DFT results

| crystal | space group | method | As 4p PDOS per atom integrated over occupied states | As 4p-band center vs. E$_F$ (occupied states) [eV] |
|---|---|---|---|---|
| Ca$_2$HfPt$_7$As$_3$ | I$\bar{4}$m2 | DFT-r2SCAN | 3.9 | -4.56 |